Simulation summary

Task: estimate the PET-OMat-S (machine-learned potential) result for MoSb2 (space group Pnnm) (+1.6% biaxial strain parallel to (001)).
Answer: total energy per atom referenced to zero strain 5.885 meV atom⁻¹ and mean in-plane stress σ∥ (positive = tensile) 2.283 GPa